{"compound": "amorphous In-Ga oxide (In:Ga = 1:2)", "system": "O atom (neighbours Ga at 1.85 Å (which has 5 O), Ga at 1.98 Å (5 O), In at 2.23 Å (6 O)), defect-free, quenched sample 7, 1 eV broadening, energy scale calibrated to ZnO's measured peak", "method": "LAK with a full core hole on r2SCAN geometries", "remark": "such values missed their lab check; a learned potential made the glass", "oxygen K-edge absorption peak energy (5th of 5 peaks) [eV]": 546.5}